Computed values

Task: estimate the r2SCAN+rVV10 result for CdB [R-3m].
Answer: resistivity–mean free path product in the basal plane 8.726 10⁻¹⁶ Ω m² and c-axis resistivity scaling figure of merit (ρ0λ) 10.68 10⁻¹⁶ Ω m²

Q: What does DFT-PBEsol give for ZrGaAl [P4/nmm]?
A: The resistivity–mean free path product in the basal plane is 19.19 10⁻¹⁶ Ω m², the c-axis resistivity scaling figure of merit (ρ0λ) is 14.58 10⁻¹⁶ Ω m², the Voigt-Reuss-Hill Poisson ratio ν_VRH is 0.272, the speed of sound (longitudinal, polycrystalline) is 5.759 km s⁻¹, the shear sound speed (polycrystalline) is 3.224 km s⁻¹ and the Debye temperature (elastic) is 411.1 K.

Q: What does DFT-PBEsol give for Heusler ScPd2Sn [Fm-3m] (+3% uniaxial strain along [001])?
A: The resistivity–mean free path product in the basal plane is 14.65 10⁻¹⁶ Ω m², the c-axis resistivity scaling figure of merit (ρ0λ) is 13.66 10⁻¹⁶ Ω m², the energy difference ΔE with respect to the unstrained lattice is 1.626 meV atom⁻¹ and the uniaxial tensile stress (negative in compression) is 1.008 GPa.

Task: estimate the DFT (r2SCAN) result for LaWN2 [P4/mmm].
Answer: resistivity–mean free path product in the basal plane 9.350 10⁻¹⁶ Ω m² and c-axis resistivity scaling figure of merit (ρ0λ) 23.76 10⁻¹⁶ Ω m²

Task: estimate the DFT-PBEsol result for Mg2LaPd2 [I4/mmm].
Answer: resistivity–mean free path product in the basal plane 14.46 10⁻¹⁶ Ω m², c-axis resistivity scaling figure of merit (ρ0λ) 13.17 10⁻¹⁶ Ω m², Voigt-Reuss-Hill Poisson ratio ν_VRH 0.383, speed of sound (longitudinal, polycrystalline) 4.001 km s⁻¹, shear sound speed (polycrystalline) 1.740 km s⁻¹ and Debye temperature (elastic) 212.2 K

Task: estimate the DFT-PBEsol result for CaScPt2Al [I-4m2].
Answer: resistivity–mean free path product in the basal plane 15.71 10⁻¹⁶ Ω m², c-axis resistivity scaling figure of merit (ρ0λ) 15.78 10⁻¹⁶ Ω m², Voigt-Reuss-Hill Poisson ratio ν_VRH 0.381, speed of sound (longitudinal, polycrystalline) 4.087 km s⁻¹, shear sound speed (polycrystalline) 1.790 km s⁻¹ and Debye temperature (elastic) 221.6 K

Task: estimate the DFT (r2SCAN) result for BaGaGe [P-6m2] (on the lattice of BaAuGe).
Answer: resistivity–mean free path product in the basal plane 14.76 10⁻¹⁶ Ω m² and c-axis resistivity scaling figure of merit (ρ0λ) 44.26 10⁻¹⁶ Ω m²

Task: estimate the r2SCAN+rVV10 result for NiCuAl2 [P-6m2].
Answer: resistivity–mean free path product in the basal plane 10.62 10⁻¹⁶ Ω m² and c-axis resistivity scaling figure of merit (ρ0λ) 9.655 10⁻¹⁶ Ω m²

Task: estimate the DFT (r2SCAN) result for HfTiWPd [P4mm] (on the lattice of HfTiNbPd).
Answer: resistivity–mean free path product in the basal plane 9.550 10⁻¹⁶ Ω m² and c-axis resistivity scaling figure of merit (ρ0λ) 20.84 10⁻¹⁶ Ω m²

Task: estimate the DFT-PBEsol result for TiIrPt [P6_3/mmc].
Answer: resistivity–mean free path product in the basal plane 16.78 10⁻¹⁶ Ω m², c-axis resistivity scaling figure of merit (ρ0λ) 9.030 10⁻¹⁶ Ω m², Voigt-Reuss-Hill Poisson ratio ν_VRH 0.330, speed of sound (longitudinal, polycrystalline) 4.948 km s⁻¹, shear sound speed (polycrystalline) 2.493 km s⁻¹ and Debye temperature (elastic) 339.7 K

Q: What does DFT-PBEsol give for Ba2Li [I4/mcm]?
A: The resistivity–mean free path product in the basal plane is 24.78 10⁻¹⁶ Ω m², the c-axis resistivity scaling figure of merit (ρ0λ) is 27.22 10⁻¹⁶ Ω m², the Voigt-Reuss-Hill Poisson ratio ν_VRH is 0.270, the speed of sound (longitudinal, polycrystalline) is 2.255 km s⁻¹, the shear sound speed (polycrystalline) is 1.266 km s⁻¹ and the Debye temperature (elastic) is 116.1 K.

Q: What does DFT-PBEsol give for BaZnAl3 [I4mm]?
A: The resistivity–mean free path product in the basal plane is 15.96 10⁻¹⁶ Ω m², the c-axis resistivity scaling figure of merit (ρ0λ) is 22.60 10⁻¹⁶ Ω m², the Voigt-Reuss-Hill Poisson ratio ν_VRH is 0.209, the speed of sound (longitudinal, polycrystalline) is 5.118 km s⁻¹, the shear sound speed (polycrystalline) is 3.103 km s⁻¹ and the Debye temperature (elastic) is 364.4 K.

Task: estimate the DFT-PBEsol result for ordered RuGa0.5Al0.5 [P4/mmm] (on the lattice of Co2GaAl).
Answer: resistivity–mean free path product in the basal plane 5.374 10⁻¹⁶ Ω m² and c-axis resistivity scaling figure of merit (ρ0λ) 5.402 10⁻¹⁶ Ω m²

Q: What does GAM give for Y2AgSn [P4/mmm] (remark: doubtful: it relaxed to a cell whose proportions differ from the given one's by over 8%)?
A: The resistivity–mean free path product in the basal plane is 16.88 10⁻¹⁶ Ω m² and the c-axis resistivity scaling figure of merit (ρ0λ) is 21.07 10⁻¹⁶ Ω m².

Q: What does DFT-PBEsol give for TaTi2N3 [R32]?
A: The resistivity–mean free path product in the basal plane is 7.281 10⁻¹⁶ Ω m², the c-axis resistivity scaling figure of merit (ρ0λ) is 13.93 10⁻¹⁶ Ω m², the Voigt-Reuss-Hill Poisson ratio ν_VRH is 0.239, the speed of sound (longitudinal, polycrystalline) is 7.903 km s⁻¹, the shear sound speed (polycrystalline) is 4.625 km s⁻¹ and the Debye temperature (elastic) is 711.3 K.

Task: estimate the DFT-PBEsol result for Ti3MoSi2 [P-3m1].
Answer: resistivity–mean free path product in the basal plane 14.41 10⁻¹⁶ Ω m², c-axis resistivity scaling figure of merit (ρ0λ) 10.52 10⁻¹⁶ Ω m², Voigt-Reuss-Hill Poisson ratio ν_VRH 0.362, speed of sound (longitudinal, polycrystalline) 6.587 km s⁻¹, shear sound speed (polycrystalline) 3.065 km s⁻¹ and Debye temperature (elastic) 421.7 K